Simulation summary

When Lu2BN2 [Cmcm] is calculated with r²SCAN, the transparency bandwidth above the lowest plasmon energy is 0.00 eV, the hyperbolic window width ΔE is 0.97 eV, the C* (CIE L*C*h) is 7, the L* colour parameter is 57, the color coordinate a* is -1 and the colour coordinate b* is -7.
We ran r²SCAN on cubic Ba2SnSbO6 [Fm-3m] and found that its transparency bandwidth above the lowest plasmon energy is 2.94 eV, its hyperbolic window width ΔE is 0.00 eV, its C* (CIE L*C*h) is 32, its L* colour parameter is 18, its color coordinate a* is 29 and its colour coordinate b* is -12.
When orthorhombic MoI2F6 [Cmmm] is calculated with r²SCAN, the transparency bandwidth above the lowest plasmon energy is 1.26 eV, the hyperbolic window width ΔE is 2.81 eV, the C* (CIE L*C*h) is 1, the L* colour parameter is 65, the color coordinate a* is 1 and the colour coordinate b* is 0.00.
We ran r2SCAN+rVV10 on tetragonal CaCuSb2 [P4/nmm] and found that its transparency bandwidth above the lowest plasmon energy is 0.00 eV, its hyperbolic window width ΔE is 0.00 eV, its C* (CIE L*C*h) is 30, its L* colour parameter is 74, its color coordinate a* is 7 and its colour coordinate b* is 29.
We ran r2SCAN+rVV10 on monoclinic ScCBr [C2/m] and found that its transparency bandwidth above the lowest plasmon energy is 0.00 eV, its hyperbolic window width ΔE is 1.77 eV, its C* (CIE L*C*h) is 13, its L* colour parameter is 62, its color coordinate a* is -4 and its colour coordinate b* is 12.
We ran r²SCAN on tetragonal SrI2F [P4/nmm] and found that its transparency bandwidth above the lowest plasmon energy is 2.62 eV, its hyperbolic window width ΔE is 2.47 eV, its C* (CIE L*C*h) is 25, its L* colour parameter is 83, its color coordinate a* is -8 and its colour coordinate b* is 23.
We ran r2SCAN+rVV10 on trigonal Li5Cu2Si2 [P-3m1] and found that its transparency bandwidth above the lowest plasmon energy is 0.00 eV, its hyperbolic window width ΔE is 0.36 eV, its C* (CIE L*C*h) is 36, its L* colour parameter is 78, its color coordinate a* is -1 and its colour coordinate b* is 36.
We ran r²SCAN on orthorhombic Sr2Cu3O5 [Cmmm] and found that its transparency bandwidth above the lowest plasmon energy is 0.00 eV, its hyperbolic window width ΔE is 1.72 eV, its C* (CIE L*C*h) is 9, its L* colour parameter is 58, its color coordinate a* is -2 and its colour coordinate b* is 9.